## Zr3Co4Ge2Si2 in No. 71, neutral Co-on-Ge antisite defect (CoGe), 33 atoms per supercell
r2SCAN results
N(E) within ~0.4 eV of EF: 0.719 states/eV per atom

## ZrPdIn5 in P4/mmm, neutral In interstitial, 28-atom cell
HSE12s results
N(E) within ~0.4 eV of EF: 0.424 states/eV per atom

## YCu3Ga2 in No. 194
LDA results
N(E) within ~0.4 eV of EF: 0.437 states/eV per atom

## FrNa2P in No. 59
SCAN+rVV10 results
calculated Eg (direct): 0.452 eV

## CaGa2O4 (calcium gallate) in No. 227, neutral H interstitial defect (H(i)), 28-site supercell, all Δμ = 0 relative to the elemental phases
OFR2 results
remark: doubtful: it includes the strain energy of another functional's geometry
formation energy: 1.71 eV

## HfSe in No. 109, Ti on the Hf site (TiHf), 1/18 substitution
r2SCAN results
substitution energy: 0.09 eV

## AlGa3N2PSb in No. 44
PBEsol results
formation energy per atom: -0.15 eV per atom

## LaNi2Ga in No. 194
HSE06 results
remark: doubtful: it includes the strain energy of another functional's geometry
formation energy per atom: -0.54 eV per atom

## Ir in I4/mmm, Sc substituting for Ir, 1 in 36
r2SCAN-L results
N(E) within ~0.4 eV of EF: 0.954 states/eV per atom

## MoVS3Se in P3m1, neutral Mo vacancy (next to 6 S), 36-atom cell
r2SCAN+D3(BJ) results
N(E) within ~0.4 eV of EF: 0.217 states/eV per atom
electron spin polarization in an energy window around EF: -33.72 %
net spin magnetic moment per cell: 5.729 μ_B
maximum local spin moment: 0.962 μ_B

## Sc2Te3 (scandium(III) telluride) in No. 70, (1 0 0) surface plane, slab thickness = 8.1 Å
HSE06 results
calculated energy gap: 1.24 eV

## YAg2Si2 in No. 139, neutral N interstitial defect (N(i)), 25-site supercell, all Δμ = 0 relative to the elemental phases
PET-OMat-S (machine-learned potential) results
formation energy: 0.34 eV

## FeRh4 in I4/mmm, Os substituting for Fe, 1 in 5
PET-OMat-S (machine-learned potential) results
remark: not the ground state
substitution energy: 0.20 eV

## Sc3NiAl3Si2 in No. 189, (10-10) surface plane, slab thickness = 5.7 Å
HSE06 results
remark: doubtful: it includes the strain energy of another functional's geometry
surface energy σ: 1.51 J/m^2

## Y5ZrSb6 in No. 12
r2SCAN results
N(E) within ~0.4 eV of EF: 0.260 states/eV per atom

## Mg3RuPd2In3 in No. 189
PET-OMat-S (machine-learned potential) results
second-order elastic constant C44: 31.68 GPa
frequency of the highest optical mode at Γ in the computed cell: 232.4 cm^-1
Poisson's ratio (Hill): 0.356
vL (polycrystal): 3.866 km s⁻¹
S-wave velocity of the polycrystalline material: 1.827 km s⁻¹
θD from the mean sound velocity: 229.2 K

## Rb2MgMnF6 in Fm-3m
HSEsol results
calculated width of the largest electronic gap close to EF: 5.718 eV
calculated energy gap between occupied and unoccupied states: 5.718 eV
maximum local spin moment: 4.451 μ_B

## Mg2NbIn in No. 123, Cd on the In site (CdIn), 1/8 substitution
SevenNet-0 (machine-learned potential) results
substitution energy: 0.44 eV

## ZrTiSi in No. 139, (0 0 1) surface plane, slab thickness = 7.3 Å
PBEsol results
surface energy σ: 1.96 J/m^2

## SrCo2Ga5 in No. 71, neutral Co-on-Ga antisite defect (CoGa) (8-fold site), 32-site supercell, all Δμ = 0 relative to the elemental phases
r2SCAN results
remark: doubtful
formation energy: 0.98 eV

## Ca6InO8 in No. 225, neutral O-site vacancy (VO) (5-fold site), 30 atoms per supercell
r2SCAN results
N(E) within ~0.4 eV of EF: 0.000 states/eV per atom

## NaSe (sodium diselenide) in No. 194
LDA results
remark: doubtful: the gap is so narrow that the bands may be inverted
mh* (harmonic average over directions): 0.272 m_0

## CuAg3Hg2Si2S8 in No. 1
PET-OMat-S (machine-learned potential) results
G_Hill: 18.63 GPa
Hill Young's modulus EH: 50.40 GPa
frequency of the highest optical mode at Γ in the computed cell: 493.6 cm^-1
ΔH_mix relative to Cu2HgSiS4 (Pmn21) and Ag2HgSiS4 (Pmn21): 6.634 meV/atom
Poisson's ratio (Hill): 0.353
vL (polycrystal): 3.979 km s⁻¹

## SrPdTe in No. 187, neutral Sr-site vacancy (VSr) (site 1 of 2), 36-site supercell, all Δμ = 0 relative to the elemental phases
HSE06 results
remark: doubtful: it includes the strain energy of another functional's geometry
formation energy: 3.64 eV

## AgAl7 in R-3m
r2SCAN results
a-axis length: 2.848 Å
c-axis lattice parameter: 54.97 Å

## CsAcSSe in R3m
MACE-MPA-0 (machine-learned potential) results
second-order elastic constant C44: 3.15 GPa
Poisson's ratio (Hill): 0.358
vL (polycrystal): 2.618 km s⁻¹
S-wave velocity of the polycrystalline material: 1.232 km s⁻¹
θD from the mean sound velocity: 123.2 K

## PtNi4Cu4 in No. 139, (1 1 0) surface plane, slab thickness = 10.7 Å
HSE06 results
workfunction: 4.76 eV

## Hf3TiS2Se6 in No. 5, 2D sheet, 2-layer
HSE06+D3 results
cleaving energy: 0.27 J/m^2

## YB4 in P4/mbm, (101) surface, 5.2 Å film
TM results
N(E) within ~0.2 eV of EF: 0.294 states/eV per atom

## TaMoS4 in No. 7, 2D sheet, 2-layer
r2SCAN+SOC results
N(E) within ~0.2 eV of EF: 0.452 states/eV per atom

## Mg3In2Ga in No. 65, (0 1 0) surface plane, slab thickness = 20.4 Å
SevenNet-l3i5 (machine-learned potential) results
surface energy σ: 0.46 J/m^2

## Zn2C2P3N in Cc
r2SCAN results
cell volume per atom: 20.4 Å^3/atom